compound, space group, system, theory, remark, result
OsAl, Pm-3m, "substrate-free layer, 0.75 nm thick, parallel to the (100) plane, 5-layer slab, Al-terminated on both sides", PBEsol + non-self-consistent spin-orbit coupling on rescaled r2SCAN geometries, -, density of states at the Fermi level 0.257 states/(eV atom)
NiSi, Pnma, "Cu randomly substituted for Ni, concentration 6% on the nickel sublattice, 3.1 per 100 sites overall", LDA on PBEsol geometries, -, density of states at the Fermi level 0.28 states/(eV atom)
W, Im-3m, "randomly placed Ag atoms on W sites, 3.0 per 100 lattice sites", DFT (PBEsol), -, density of states at the Fermi level 0.48 states/(eV atom)
Pt2Al3, P-3m1, "substrate-free layer, 1.04 nm thick, parallel to the (0001) plane, 10 atomic planes, both surfaces ending in Al 0.97 Å above the adjacent Pt plane as cut", r2SCAN meta-GGA, -, density of states at the Fermi level 0.192 states/(eV atom)
HfN, Fm-3m, "substrate-free layer, 0.45 nm thick, parallel to the (100) plane, number of atomic layers N = 2", r2SCAN meta-GGA, -, density of states at the Fermi level 0.483 states/(eV atom)
Ru, P63/mmc, "substrate-free layer, 1.17 nm thick, parallel to the (10-10) plane, 10-layer slab, Ru-terminated on both sides with an as-cut outer interlayer spacing of 0.78 Å, ordered H adlayer on the top surface at 8.7 atoms/nm²", RPBE on rescaled r2SCAN geometries, functionals differ widely on its moments, Fermi-level DOS normalized per conductor atom 1.14 states/(eV atom)
Ni, Fm-3m, "free-standing 0.48 nm diameter [100] nanowire, 6 atoms per repeat", r2SCAN on rescaled PBEsol geometries, -, density of states at the Fermi level 0.363 states/(eV atom)
Rh, Fm-3m, "Zr randomly substituted for Rh, 5.8 for every 100 atomic sites of the perfect crystal", DFT (PBEsol), -, density of states at the Fermi level 1.2 states/(eV atom)